crystal & space group & case & theory & remark & result & measured \\
\hline
Co2Ni3Ag & P4/mmm & +0.75% biaxial strain in the (001) plane & r2SCAN & - & ε$_{zz}$ (z normal to the (001) plane) -0.951 % & - \\
Ti$_4$N$_3$ & Cmmm, No. 65 & -0.75% [010] uniaxial strain & PBEsol & - & electronic density of states near the Fermi level (within about 0.2 eV) 0.500 states/eV per atom; strain energy E$_s$ 0.664 meV atom⁻¹; uniaxial tensile stress (negative in compression) -2.674 GPa & - \\
MoTa4NbC6 & P3m1 & - & PET-MAD-S 1.6 (machine-learned potential) & - & mean atomic volume 11.0 A^3/atom & - \\
Heusler TaCo$_2$Al & - & biaxially strained by -2.25% in the (001) plane, cell otherwise fixed & EAM (force field) & without LO-TO splitting & maximum zone-center phonon frequency (no LO-TO splitting) 312 cm^-1 & - \\
Ca$_2$AsPS$_6$ & R3, No. 146 & - & r2SCAN+D3(BJ) & - & mean atomic volume 24.2 A^3/atom & - \\
TiTaMnNi & F$\bar{4}$3m, No. 216 & (001) in-plane biaxial strain of -1% & r2SCAN & without LO-TO splitting & maximum zone-center phonon frequency (no LO-TO splitting) 271 cm^-1 & - \\
Sr$_3$TiSn$_2$O$_9$ & P$\bar{3}$m1, No. 164 & - & r2SCAN & - & m$_e$* 1.20 mₑ & - \\
Nb$_3$MoRu$_2$ & Cmmm, No. 65 & (001) in-plane biaxial strain of +0.75% & HSE06 & - & theoretical band gap 0.00 eV & - \\
SrMgPdGe$_2$ & I$\bar{4}$m2, No. 119 & sheared by +3% between the [100] and [001] axes & HSE06 & - & theoretical band gap 0.00 eV & - \\
BaFeSO$_6$ & P312, No. 149 & - & r2SCAN & - & density 4.726 g/cm3; average nearest-neighbor distance 1.803 Å; lattice constant a 4.758 Å; c 5.757 Å; average distance from the S site to its 6 nearest neighbors 1.673 Å & - \\
Ru2Cu2Zn3Cd & Fmmm & -1% biaxial strain in the (001) plane & r2SCAN+SOC & - & electronic density of states near the Fermi level (within about 0.2 eV) 0.367 states/eV per atom; strain energy E$_s$ 2.347 meV atom⁻¹; direction-averaged in-plane stress σ$_{ip}$ (positive for tension) -2.910 GPa & - \\
magnetite (iron(II,III) oxide) & - & - & HSE06 & - & magnetization M 2.00 μB/atom & saturation moment per atom 0.58 μB (inverse spinel, saturation at absolute zero) \\
GaAlP$_2$ & I$\bar{4}$2d, No. 122 & - & r2SCAN & - & mean atomic volume 20.4 A^3/atom & - \\
Co$_3$Ni & Pm$\bar{3}$m, No. 221 & - & PBEsol+DMFT & - & largest persistent d-electron local moment in the paramagnet 0.945 μB; max. d-shell μ$_{inst}$ 1.659 μB; quasiparticle mass renormalisation 2.576 & - \\
Mn$_5$Ga & Cmmm, No. 65 & - & PBEsol+DMFT & - & largest persistent d-electron local moment in the paramagnet 2.765 μB; max. d-shell μ$_{inst}$ 3.115 μB & - \\
NaSrAlF$_6$ & P312, No. 149 & - & HSE06 & - & density 3.291 g/cm3; lattice constant a 5.411 Å; c 5.006 Å & - \\
RbCs$_2$P & Fm$\bar{3}$m, No. 225 & - & PBEsol & doubtful & ε$_∞$ (isotropic average) 7.563; directionally averaged long-wavelength refractive index 2.750 & - \\
LiSc2TaO6 & R3 & +2.25% biaxial strain in the (0001) plane & optPBE-vdW & - & strain energy E$_s$ 10.52 meV atom⁻¹; direction-averaged in-plane stress σ$_{ip}$ (positive for tension) 6.459 GPa & - \\
Ta$_2$V$_4$C$_3$N$_3$ & P3m1, No. 156 & - & r2SCAN+SOC & - & mean atomic volume 9.5 A^3/atom & - \\
LiAgSe & F-43m & on the lattice of LiAgTe & TASK & - & theoretical smallest direct gap 0.977 eV & - \\
KAlSiO$_4$ & I$\bar{4}$, No. 82 & (110) in-plane biaxial strain of +1.2% & HSE06 & - & theoretical smallest direct gap 6.364 eV & - \\
ScSb$_2$Se$_2$S$_2$Br & C2/m, No. 12 & - & r2SCAN+D3(BJ) & - & lattice constant a 12.55 Å; cell length b 3.804 Å; c 9.403 Å; density 4.902 g/cm3; average nearest-neighbor distance 2.688 Å; β (conventional cell) 117.0 deg & - \\
ScRhSi & P$\bar{6}$2m, No. 189 & - & SevenNet-l3i5 (machine-learned potential) & without LO-TO splitting & maximum zone-center phonon frequency (no LO-TO splitting) 346 cm^-1 & - \\
BaMgSi & Pnma, No. 62 & - & PBEsol & - & formation energy per atom -0.40 eV per atom & - \\
Al$_3$Ga$_5$P$_3$As$_4$Sb & Pm, No. 6 & - & PBEsol & - & Vickers hardness (empirical model) 6.375 GPa; v$_L$ (polycrystal) 5.427 km s⁻¹; S-wave velocity of the polycrystalline material 3.111 km s⁻¹; Debye temperature from elastic constants 364.7 K & - \\
Sc$_5$Ga$_3$N$_8$ & Immm, No. 71 & - & r2SCAN & without LO-TO splitting & maximum zone-center phonon frequency (no LO-TO splitting) 661 cm^-1 & - \\
SrAgCuSi$_2$ & F222, No. 22 & - & r2SCAN & - & electronic density of states near the Fermi level (within about 0.4 eV) 0.308 states/eV per atom; frequency of the highest optical mode at Γ in the computed cell 378.1 cm^-1 & - \\
ruthenium monosilicide (RuSi) & Pnma, No. 62 & - & r2SCAN & - & lowest optical phonon frequency at Γ (imaginary shown as negative) 131.9 cm^-1 & - \\
LaSc2Ga3 & P4/mmm & - & PET-OMat-S (machine-learned potential) & - & frequency of the highest optical mode at Γ in the computed cell 241.2 cm^-1 & - \\
Ta2NbW3 & P4/mmm & - & HSE06 & - & mean atomic volume 16.7 A^3/atom & - \\
Mg$_2$ZnO$_3$ & C2/c, No. 15 & - & AFQMC & - & atomization energy per atom 4.688 eV per atom & - \\
BaZnOTe & P6$_3$mc, No. 186 & - & GW (G0W0@HSE06) & - & theoretical band gap 3.58 eV & - \\